At the DFT (r2SCAN) level, Zr3PdPtNiAl3 (P-6) (remark: doubtful: the cell and its end members may not have kept one structure) shows a mixing energy relative to Zr3Pt2NiAl3 and Zr3Pd2NiAl3 in the P-62m structure of -1.154 meV atom⁻¹.

At the HISS level, Ba3CaTe4 (Cmmm) shows a calculated widest gap in the density of states around EF of 2.508 eV and a calculated HOMO-LUMO gap of 2.508 eV.

Experimentally, undoped Ag2GePbS4 (orthorhombic, Ama2) has a band gap of 1.68 eV. At the hybrid DFT (HSE06) level, a neutral Ge_Pb center in Ag2GePbS4 (Ama2) (32-atom cell) shows a calculated widest gap in the density of states around EF of 2.225 eV and a calculated HOMO-LUMO gap of 2.225 eV.

At the BEEF-vdW level, AsFe3(0001) surface (P63/mmc) (8.4 Å film) shows a work function φ of 4.54 eV.

At the SevenNet-0 (machine-learned potential) level, GeHfMg2O6 (R3) shows a polycrystalline transverse sound velocity of 3.472 km/s and a Debye temperature from elastic constants of 519.8 K.

At the DFT (r2SCAN) level, CsPdRbSe2(100) surface (Imm2) (7.6 Å film) shows a calculated lowest direct band-gap energy E_dir of 0.658 eV.

At the DFT (r2SCAN) level, Ca5MgS6(010) surface (C2/m) (17.7 Å film) shows a CBM depth below vacuum of 1.81 eV.

According to DFT (PBEsol), a vanadium substitutional on titanium (6-fold site) in NiTi2 (Fd-3m) (1 in 16) has a DOS near EF (about ±0.4 eV) of 1.496 states/eV per atom.